Relaxed structures from a DFT study of N on Si's site near the interface of pseudomorphic Si0.75Ge0.25 on Si(001)

They can include metastable forms and reference structures, such as a clean host or a free molecule. Learned potentials proposed many of the starting structures, and made any amorphous part.

A periodic cell (Ge30NSi209, charge -1), relaxed in r2SCAN:
240
Lattice="12.174 0 0 0 12.174 0 0 0 32.9198" pbc="T T T"
Si 7.914 0.599 0.687
Si 11.562 1.854 0.691
Si 3.035 3.034 0.708
Si 6.679 4.287 0.689
Ge 10.342 5.474 0.714
Si 1.829 6.685 0.707
Si 5.471 7.928 0.704
Ge 9.121 9.134 0.712
Ge 0.628 10.309 0.688
Si 4.269 11.566 0.712
Ge 0.014 0.024 2.089
Si 3.661 1.215 2.081
Ge 7.31 2.442 2.085
Si 10.969 3.631 2.109
Si 2.408 4.85 2.065
Si 6.107 6.107 2.058
Si 9.75 7.306 2.122
Si 1.231 8.479 2.11
Si 4.858 9.737 2.089
Si 8.473 10.976 2.09
Ge 4.253 5.489 3.446
Si 7.913 6.701 3.445
Si 1.869 0.601 3.471
Si 5.472 1.79 3.467
Si 9.165 3.022 3.483
Si 0.608 4.266 3.467
Si 11.583 7.885 3.481
Si 3.044 9.126 3.472
Si 6.674 10.344 3.468
Ge 10.31 11.559 3.501
Si 7.297 8.504 4.803
Si 10.976 9.699 4.837
Si 2.471 10.963 4.833
Si 6.093 12.167 4.849
Si 9.726 1.234 4.902
Ge 1.22 2.423 4.878
Ge 4.876 3.616 4.889
Ge 8.537 4.868 4.866
Si 0.009 6.067 4.867
Si 3.617 7.309 4.853
Si 7.896 0.624 6.236
Si 1.83 6.664 6.239
Ge 5.485 7.865 6.225
Ge 9.14 9.064 6.214
Ge 0.626 10.348 6.233
Si 4.27 11.596 6.214
Si 11.546 1.808 6.279
Si 3.042 3.03 6.301
Si 6.715 4.236 6.281
Si 10.39 5.448 6.266
Si 3.671 1.201 7.64
Si 7.316 2.419 7.641
Si 2.437 4.856 7.644
Si 9.729 7.233 7.634
Si 1.217 8.48 7.598
Ge 4.891 9.768 7.62
Ge 8.545 10.956 7.629
Si 0.009 0.006 7.654
Si 10.973 3.629 7.651
Si 6.086 6.031 7.651
Si 1.844 0.6 9.005
Si 5.496 1.82 9.009
Si 9.147 3.003 9.013
Si 0.624 4.239 9.025
Si 4.267 5.411 9.02
Si 7.915 6.63 8.997
Ge 11.565 7.891 9.019
Ge 3.015 9.118 9.019
Si 6.723 10.333 9.026
Si 10.387 11.547 9.037
Si 9.748 1.179 10.388
Si 1.262 2.416 10.381
Si 4.872 3.6 10.414
Si 8.51 4.818 10.366
Si 0.036 6.052 10.406
Ge 3.667 7.243 10.432
Ge 7.328 8.484 10.407
Si 10.968 9.736 10.431
Si 2.389 10.958 10.397
Ge 6.141 12.169 10.422
Si 7.991 0.587 11.835
Ge 11.603 1.753 11.772
Si 3.047 2.99 11.798
Si 6.714 4.219 11.754
Ge 10.334 5.485 11.764
Si 1.818 6.645 11.818
Si 5.508 7.847 11.819
Si 9.16 9.132 11.81
Si 0.623 10.305 11.796
Ge 4.231 11.542 11.793
Si 7.339 2.425 13.146
Si 3.598 1.169 13.214
Ge 10.972 3.623 13.188
Si 2.462 4.821 13.156
Si 6.124 6.02 13.152
Si 9.726 7.317 13.18
Si 1.251 8.493 13.165
Ge 4.877 9.679 13.219
Si 8.585 10.928 13.22
Si 0.026 12.09 13.2
Ge 5.488 1.799 14.538
Si 0.663 4.22 14.529
Si 4.296 5.434 14.505
Si 7.915 6.68 14.538
Si 1.812 0.464 14.615
Si 9.109 3.052 14.557
Ge 11.582 7.9 14.572
Si 3.031 9.046 14.607
Si 6.743 10.331 14.566
Si 10.426 11.491 14.616
Ge 9.731 1.198 15.931
Ge 1.243 2.379 15.926
Si 4.888 3.655 15.92
Si 8.546 4.883 15.926
Si 3.651 7.192 15.903
Si 7.304 8.499 15.919
Si 6.086 12.125 15.932
Ge 0.118 6.03 15.96
Si 11.043 9.698 16.07
Si 2.38 10.803 16.051
Si 5.45 7.895 17.247
Si 7.873 0.589 17.31
Si 11.562 1.832 17.324
Si 3.093 3.016 17.295
Si 6.711 4.279 17.275
Si 10.38 5.491 17.285
Si 9.117 9.127 17.282
Si 4.249 11.524 17.275
Si 1.899 6.76 17.358
Si 0.645 10.189 17.637
Si 3.65 1.183 18.639
Si 7.296 2.447 18.64
Si 2.479 4.87 18.574
Si 6.136 6.12 18.634
Si 9.898 7.376 18.634
Si 4.684 9.664 18.623
Si 12.139 0.009 18.686
Si 10.969 3.677 18.661
Si 8.447 10.931 18.66
N 0.989 9.128 19.083
Si 2.65 9.167 19.85
Si 11.815 8.195 19.875
Si 1.798 0.656 20.017
Si 5.462 1.84 19.996
Si 9.124 3.074 19.999
Si 0.653 4.324 19.968
Si 4.268 5.507 19.969
Si 8.002 6.755 19.975
Si 6.564 10.319 19.982
Si 10.281 11.597 20.021
Si 0.063 6.234 21.231
Si 3.524 7.372 21.225
Si 6.058 0.006 21.348
Si 4.864 3.687 21.343
Si 8.528 4.916 21.34
Si 7.278 8.54 21.34
Si 2.388 10.982 21.345
Si 9.708 1.257 21.369
Si 1.211 2.5 21.353
Si 10.936 9.789 21.365
Si 10.389 5.574 22.624
Si 5.39 7.954 22.622
Si 7.883 0.63 22.713
Si 11.557 1.869 22.706
Si 3.04 3.081 22.713
Si 6.691 4.298 22.697
Si 1.819 6.726 22.705
Si 9.101 9.161 22.704
Si 0.577 10.407 22.731
Si 4.228 11.583 22.7
Si 10.961 3.729 24.024
Si 6.034 6.134 24.02
Si 9.728 7.335 24.049
Si 4.849 9.757 24.049
Si 12.156 0.053 24.09
Si 3.635 1.243 24.064
Si 7.287 2.468 24.063
Si 2.424 4.902 24.07
Si 1.2 8.559 24.062
Si 8.508 10.986 24.074
Si 1.816 0.645 25.44
Si 5.464 1.85 25.425
Si 9.13 3.091 25.396
Si 0.597 4.294 25.426
Si 4.249 5.506 25.425
Si 7.881 6.724 25.389
Si 11.55 7.942 25.424
Si 3.029 9.156 25.424
Si 6.676 10.364 25.42
Si 10.331 11.6 25.439
Si 6.072 0.019 26.784
Si 9.729 1.263 26.783
Si 1.206 2.47 26.797
Si 4.856 3.675 26.787
Si 8.494 4.899 26.768
Si 12.158 6.116 26.79
Si 3.64 7.33 26.787
Si 7.296 8.54 26.779
Si 10.946 9.766 26.792
Si 2.427 10.982 26.791
Si 7.901 0.633 28.143
Si 6.683 4.275 28.148
Si 10.325 5.496 28.141
Si 5.472 7.927 28.145
Si 9.12 9.148 28.15
Si 11.556 1.851 28.157
Si 3.036 3.069 28.157
Si 1.816 6.717 28.152
Si 0.603 10.367 28.153
Si 4.252 11.585 28.156
Si 12.17 0.019 29.515
Si 3.644 1.238 29.52
Si 7.289 2.448 29.518
Si 10.942 3.675 29.52
Si 2.428 4.892 29.519
Si 6.072 6.099 29.512
Si 9.724 7.317 29.511
Si 1.214 8.541 29.518
Si 4.868 9.751 29.509
Si 8.515 10.979 29.511
Si 1.822 0.62 30.884
Si 5.468 1.837 30.892
Si 9.117 3.048 30.882
Si 0.606 4.276 30.88
Si 4.252 5.491 30.889
Si 7.897 6.705 30.874
Si 11.558 7.916 30.868
Si 3.051 9.135 30.879
Si 6.689 10.361 30.875
Si 10.346 11.582 30.875
Si 1.214 2.446 32.248
Si 8.491 4.873 32.233
Si 0.014 6.105 32.241
Si 7.273 8.524 32.235
Si 10.949 9.742 32.215
Si 2.47 10.968 32.234
Si 6.084 0.005 32.252
Si 9.738 1.225 32.253
Si 4.853 3.662 32.258
Si 3.648 7.313 32.262

A periodic cell (Ge30NSi209, charge -1), relaxed in r2SCAN:
240
Lattice="12.174 0 0 0 12.174 0 0 0 32.9198" pbc="T T T"
Si 7.914 0.599 0.686
Si 11.562 1.854 0.69
Si 3.037 3.033 0.708
Si 6.679 4.287 0.688
Ge 10.342 5.475 0.712
Si 1.829 6.685 0.707
Si 5.469 7.927 0.705
Ge 9.12 9.135 0.711
Ge 0.627 10.31 0.689
Si 4.269 11.566 0.712
Ge 0.011 0.027 2.091
Si 3.659 1.217 2.082
Ge 7.309 2.444 2.085
Si 10.968 3.633 2.108
Si 2.407 4.851 2.064
Si 6.106 6.109 2.058
Si 9.75 7.309 2.122
Si 1.23 8.481 2.111
Si 4.856 9.74 2.09
Si 8.472 10.979 2.09
Ge 4.249 5.497 3.446
Si 7.911 6.711 3.446
Si 1.863 0.611 3.474
Si 5.469 1.799 3.468
Si 9.162 3.031 3.483
Si 0.603 4.276 3.466
Si 11.58 7.896 3.483
Si 3.039 9.137 3.473
Si 6.67 10.354 3.469
Ge 10.305 11.569 3.504
Si 7.295 8.518 4.804
Si 10.972 9.711 4.841
Si 2.465 10.976 4.836
Si 6.088 0.005 4.852
Si 9.719 1.246 4.905
Ge 1.21 2.436 4.88
Ge 4.87 3.627 4.889
Ge 8.532 4.879 4.866
Si 0.004 6.078 4.867
Si 3.613 7.32 4.852
Si 7.887 0.643 6.241
Si 1.823 6.683 6.239
Ge 5.48 7.884 6.222
Ge 9.135 9.084 6.221
Ge 0.619 10.37 6.238
Si 4.26 11.617 6.218
Si 11.534 1.828 6.285
Si 3.031 3.049 6.299
Si 6.708 4.253 6.28
Si 10.382 5.466 6.268
Si 3.658 1.226 7.642
Si 7.304 2.441 7.644
Si 2.429 4.877 7.643
Si 6.079 6.052 7.646
Si 9.721 7.251 7.637
Si 1.209 8.5 7.599
Ge 4.883 9.787 7.618
Ge 8.541 10.981 7.638
Si 0 0.031 7.662
Si 10.957 3.652 7.66
Si 1.833 0.632 9.015
Si 5.478 1.854 9.01
Si 9.125 3.034 9.026
Si 0.614 4.267 9.026
Si 4.26 5.441 9.015
Si 7.904 6.651 8.998
Ge 11.555 7.918 9.021
Ge 3.007 9.143 9.019
Si 6.711 10.356 9.024
Si 10.379 11.585 9.052
Ge 6.125 0.026 10.409
Si 9.741 1.223 10.408
Si 1.253 2.455 10.392
Si 4.86 3.641 10.419
Si 8.48 4.847 10.386
Si 0.024 6.079 10.407
Ge 3.656 7.268 10.431
Ge 7.314 8.505 10.403
Si 10.957 9.765 10.434
Si 2.381 10.985 10.396
Si 7.963 0.625 11.826
Ge 11.598 1.812 11.798
Si 3.039 3.047 11.806
Si 6.678 4.263 11.791
Ge 10.32 5.512 11.761
Si 1.805 6.677 11.82
Si 5.495 7.875 11.818
Si 9.141 9.162 11.802
Si 0.612 10.342 11.796
Ge 4.223 11.578 11.789
Si 3.599 1.219 13.195
Si 7.322 2.456 13.155
Ge 10.972 3.69 13.231
Si 2.444 4.872 13.186
Si 6.07 6.07 13.2
Si 9.698 7.339 13.164
Si 1.239 8.526 13.159
Ge 4.879 9.711 13.207
Si 8.556 10.966 13.196
Si 0.017 12.132 13.198
Si 7.902 6.702 14.542
Ge 11.548 7.943 14.543
Si 1.817 0.538 14.587
Ge 5.47 1.838 14.551
Si 9.099 3.069 14.564
Si 0.664 4.303 14.598
Si 4.226 5.511 14.589
Si 3.024 9.112 14.586
Si 6.736 10.36 14.565
Si 10.393 11.526 14.579
Ge 9.729 1.209 15.928
Ge 1.23 2.419 15.941
Si 4.861 3.695 15.942
Si 8.52 4.891 15.924
Si 7.315 8.524 15.915
Si 6.077 12.152 15.937
Ge 0.069 6.142 16.028
Si 3.591 7.326 15.998
Si 11.014 9.744 16.011
Si 2.384 10.884 15.994
Si 7.879 0.586 17.31
Si 11.578 1.767 17.332
Si 3.052 3.114 17.319
Si 6.698 4.285 17.286
Si 10.342 5.46 17.301
Si 5.476 7.936 17.267
Si 9.141 9.113 17.28
Si 4.236 11.562 17.276
Si 1.794 6.965 17.511
Si 0.682 10.107 17.465
Si 3.638 1.237 18.641
Si 7.297 2.44 18.64
Si 6.117 6.122 18.641
Si 9.858 7.33 18.647
Si 4.751 9.71 18.639
Si 8.486 10.922 18.65
Si 0.017 12.064 18.643
Si 10.969 3.627 18.659
Si 2.426 4.978 18.655
N 1.235 8.518 18.657
Si 11.824 7.999 19.817
Si 2.792 9.035 19.811
Si 1.81 0.599 19.997
Si 5.471 1.825 19.998
Si 9.13 3.037 20.001
Si 0.626 4.274 20.005
Si 4.282 5.495 20.006
Si 7.982 6.722 19.985
Si 6.623 10.319 19.988
Si 10.333 11.543 19.999
Si 8.533 4.879 21.345
Si 0.033 6.16 21.277
Si 3.595 7.346 21.281
Si 7.301 8.519 21.345
Si 11.012 9.69 21.278
Si 2.397 10.88 21.266
Si 6.073 12.162 21.346
Si 9.734 1.204 21.352
Si 1.216 2.433 21.35
Si 4.872 3.657 21.355
Si 7.905 0.597 22.706
Si 11.561 1.829 22.707
Si 3.042 3.039 22.709
Si 6.703 4.264 22.706
Si 10.378 5.518 22.66
Si 1.832 6.691 22.695
Si 5.442 7.925 22.663
Si 9.163 9.116 22.662
Si 0.6 10.351 22.691
Si 4.226 11.52 22.656
Si 3.639 1.188 24.04
Si 10.963 3.677 24.044
Si 6.064 6.097 24.043
Si 8.54 10.941 24.046
Si 12.171 -0.001 24.063
Si 7.304 2.43 24.062
Si 2.432 4.868 24.064
Si 9.741 7.306 24.052
Si 1.216 8.522 24.054
Si 4.866 9.735 24.052
Si 1.823 0.607 25.424
Si 5.468 1.809 25.407
Si 9.136 3.054 25.412
Si 0.606 4.264 25.426
Si 4.258 5.475 25.423
Si 7.903 6.699 25.405
Si 11.565 7.915 25.421
Si 3.04 9.13 25.42
Si 6.702 10.341 25.407
Si 10.347 11.566 25.426
Si 9.74 1.225 26.782
Si 1.216 2.436 26.786
Si 4.865 3.64 26.775
Si 8.511 4.872 26.777
Si 12.169 6.09 26.789
Si 3.648 7.303 26.783
Si 7.304 8.519 26.779
Si 10.957 9.74 26.788
Si 2.434 10.955 26.786
Si 6.089 12.166 26.777
Si 7.91 0.611 28.144
Si 3.044 3.043 28.148
Si 6.688 4.253 28.144
Si 10.338 5.477 28.146
Si 5.478 7.909 28.142
Si 9.128 9.131 28.148
Si 4.262 11.564 28.148
Si 11.565 1.829 28.152
Si 1.825 6.698 28.151
Si 0.61 10.349 28.151
Si 0.003 0.003 29.514
Si 3.653 1.219 29.515
Si 7.297 2.431 29.515
Si 10.952 3.655 29.519
Si 2.435 4.871 29.513
Si 6.076 6.08 29.508
Si 9.73 7.301 29.511
Si 1.22 8.524 29.516
Si 4.872 9.734 29.507
Si 8.52 10.961 29.512
Si 1.828 0.61 30.882
Si 5.473 1.827 30.889
Si 9.122 3.04 30.88
Si 0.613 4.265 30.879
Si 4.255 5.48 30.886
Si 7.899 6.695 30.871
Si 11.561 7.908 30.868
Si 3.053 9.126 30.879
Si 6.691 10.35 30.875
Si 10.35 11.573 30.874
Si 1.218 2.438 32.247
Si 8.494 4.866 32.231
Si 0.018 6.097 32.24
Si 7.274 8.515 32.234
Si 10.951 9.736 32.215
Si 2.471 10.961 32.235
Si 9.741 1.219 32.252
Si 4.856 3.654 32.256
Si 3.649 7.304 32.26
Si 6.086 12.171 32.251

A periodic cell (Ge30NSi209, net moment 1 μB), relaxed in r2SCAN:
240
Lattice="12.174 0 0 0 12.174 0 0 0 32.9198" pbc="T T T"
Si 7.92 0.601 0.689
Si 11.57 1.855 0.692
Si 3.045 3.034 0.71
Si 6.687 4.288 0.69
Ge 10.35 5.477 0.716
Si 1.837 6.687 0.71
Si 5.477 7.929 0.705
Ge 9.128 9.138 0.715
Ge 0.636 10.312 0.692
Si 4.275 11.568 0.714
Ge 0.011 0.026 2.091
Si 3.658 1.216 2.084
Ge 7.309 2.443 2.086
Si 10.968 3.632 2.109
Si 2.408 4.85 2.065
Si 6.106 6.109 2.058
Si 9.75 7.309 2.124
Si 1.23 8.48 2.111
Si 4.856 9.739 2.09
Si 8.472 10.979 2.093
Ge 4.248 5.496 3.444
Si 7.909 6.709 3.445
Si 1.859 0.611 3.474
Si 5.466 1.797 3.467
Si 9.159 3.029 3.483
Si 0.601 4.274 3.466
Si 11.578 7.895 3.483
Si 3.037 9.135 3.472
Si 6.667 10.351 3.469
Ge 10.303 11.568 3.504
Si 6.078 0 4.849
Si 3.602 7.315 4.849
Si 7.285 8.512 4.803
Si 10.963 9.708 4.839
Si 2.455 10.973 4.833
Si 9.71 1.242 4.904
Ge 1.199 2.433 4.88
Ge 4.86 3.623 4.885
Ge 8.523 4.875 4.864
Si 12.169 6.074 4.866
Si 7.874 0.637 6.236
Si 1.812 6.678 6.237
Ge 5.466 7.876 6.219
Ge 9.123 9.078 6.216
Ge 0.608 10.367 6.235
Si 4.248 11.612 6.212
Si 11.52 1.826 6.285
Si 3.019 3.045 6.295
Si 6.695 4.248 6.275
Si 10.371 5.461 6.265
Si 3.639 1.22 7.636
Si 7.285 2.433 7.637
Si 2.41 4.87 7.639
Si 6.057 6.041 7.644
Si 9.703 7.243 7.633
Si 1.191 8.494 7.594
Ge 4.861 9.779 7.609
Ge 8.52 10.971 7.63
Si 12.156 0.026 7.657
Si 10.935 3.647 7.66
Si 1.814 0.627 9.009
Si 5.457 1.848 9.002
Si 9.098 3.027 9.023
Si 0.594 4.259 9.021
Si 4.237 5.427 9.015
Si 7.881 6.641 8.99
Ge 11.536 7.911 9.015
Ge 2.986 9.137 9.012
Si 6.686 10.348 9.013
Si 10.356 11.574 9.04
Ge 6.094 0.017 10.395
Si 9.71 1.207 10.394
Si 1.229 2.446 10.388
Si 4.83 3.623 10.421
Si 8.439 4.837 10.383
Si 12.171 6.069 10.399
Ge 3.629 7.259 10.422
Ge 7.282 8.494 10.387
Si 10.929 9.757 10.424
Si 2.353 10.978 10.388
Ge 10.287 5.494 11.742
Si 7.927 0.618 11.808
Ge 11.571 1.79 11.777
Si 3.01 3.025 11.815
Si 6.635 4.259 11.798
Si 1.779 6.663 11.809
Si 5.466 7.866 11.808
Si 9.105 9.154 11.782
Si 0.583 10.334 11.785
Ge 4.193 11.573 11.777
Si 7.286 2.442 13.146
Si 9.649 7.322 13.133
Si 1.204 8.513 13.142
Si 3.565 1.192 13.21
Ge 10.927 3.659 13.197
Si 2.413 4.859 13.18
Si 6.018 6.072 13.211
Ge 4.851 9.708 13.187
Si 8.509 10.957 13.173
Si 12.165 12.12 13.193
Ge 5.438 1.832 14.549
Si 9.067 3.05 14.548
Si 0.62 4.248 14.55
Si 7.864 6.693 14.534
Ge 11.501 7.916 14.497
Si 10.341 11.529 14.542
Si 1.782 0.501 14.613
Si 4.168 5.518 14.615
Si 2.995 9.106 14.558
Si 6.696 10.358 14.554
Ge 9.706 1.198 15.92
Ge 1.21 2.405 15.938
Si 4.831 3.695 15.938
Si 8.475 4.868 15.901
Ge 12.158 6.073 15.942
Si 7.259 8.517 15.898
Si 10.922 9.722 15.938
Si 6.051 12.15 15.933
Si 3.519 7.362 16.022
Si 2.363 10.825 16.021
Si 7.863 0.581 17.306
Si 11.575 1.716 17.324
Si 3.02 3.15 17.316
Si 6.669 4.277 17.281
Si 10.299 5.409 17.273
Si 5.437 7.939 17.276
Si 9.086 9.099 17.259
Si 4.215 11.575 17.289
Si 1.605 6.981 17.448
Si 0.572 9.985 17.421
N 0.768 8.378 18.306
Si 3.636 1.271 18.641
Si 7.293 2.441 18.637
Si 10.965 3.591 18.645
Si 6.086 6.117 18.634
Si 9.756 7.281 18.602
Si 8.532 10.936 18.643
Si 2.377 5.031 18.666
Si 4.894 9.774 18.651
Si 0.046 12.006 18.657
Si 11.759 7.974 19.66
Si 1.836 0.596 19.998
Si 5.477 1.836 20.003
Si 9.129 3.036 19.999
Si 0.612 4.256 20
Si 4.266 5.508 20.005
Si 7.933 6.707 19.989
Si 6.721 10.355 20.015
Si 10.357 11.561 20.001
Si 3.19 9.181 20.11
Si 0.071 6.183 21.225
Si 11.073 9.696 21.229
Si 8.543 4.882 21.343
Si 6.109 0.013 21.362
Si 9.754 1.218 21.357
Si 1.232 2.431 21.352
Si 4.881 3.67 21.354
Si 3.709 7.316 21.393
Si 7.341 8.524 21.358
Si 2.48 10.986 21.387
Si 10.406 5.548 22.633
Si 9.226 9.11 22.644
Si 7.938 0.612 22.718
Si 11.582 1.837 22.71
Si 3.06 3.049 22.713
Si 6.72 4.272 22.712
Si 1.849 6.713 22.694
Si 5.535 7.921 22.744
Si 0.635 10.352 22.694
Si 4.303 11.585 22.742
Si 10.996 3.703 24.025
Si 8.585 10.94 24.032
Si 0.021 0.004 24.063
Si 3.683 1.238 24.089
Si 7.332 2.445 24.072
Si 2.45 4.883 24.062
Si 6.125 6.087 24.092
Si 9.778 7.313 24.056
Si 1.244 8.533 24.065
Si 4.906 9.748 24.087
Si 1.848 0.615 25.43
Si 5.511 1.841 25.442
Si 9.17 3.076 25.406
Si 0.63 4.276 25.427
Si 4.281 5.486 25.43
Si 7.957 6.701 25.434
Si 11.594 7.923 25.43
Si 3.069 9.138 25.433
Si 6.752 10.346 25.418
Si 10.376 11.573 25.429
Si 6.125 0.001 26.783
Si 9.767 1.239 26.777
Si 1.234 2.445 26.789
Si 4.89 3.664 26.799
Si 8.552 4.875 26.797
Si 0.021 6.096 26.797
Si 3.672 7.31 26.793
Si 7.338 8.525 26.794
Si 10.981 9.747 26.795
Si 2.458 10.965 26.793
Si 7.939 0.625 28.148
Si 5.503 7.917 28.148
Si 4.29 11.57 28.149
Si 11.586 1.837 28.157
Si 3.062 3.051 28.155
Si 6.717 4.27 28.157
Si 10.371 5.482 28.163
Si 1.848 6.704 28.159
Si 9.156 9.14 28.162
Si 0.633 10.355 28.157
Si 0.02 0.007 29.517
Si 3.672 1.223 29.517
Si 7.316 2.44 29.521
Si 10.974 3.657 29.531
Si 2.452 4.876 29.52
Si 6.098 6.092 29.52
Si 9.752 7.307 29.521
Si 1.237 8.529 29.522
Si 4.891 9.74 29.511
Si 8.541 10.972 29.518
Si 1.845 0.613 30.883
Si 5.489 1.832 30.892
Si 9.138 3.045 30.887
Si 0.63 4.268 30.888
Si 4.271 5.484 30.89
Si 7.918 6.703 30.88
Si 11.579 7.913 30.876
Si 3.07 9.13 30.881
Si 6.708 10.358 30.878
Si 10.367 11.579 30.881
Si 8.504 4.87 32.237
Si 0.028 6.099 32.245
Si 7.286 8.522 32.239
Si 10.962 9.739 32.22
Si 2.481 10.963 32.236
Si 6.094 0.001 32.254
Si 9.75 1.221 32.257
Si 1.23 2.438 32.251
Si 4.866 3.656 32.259
Si 3.659 7.307 32.263
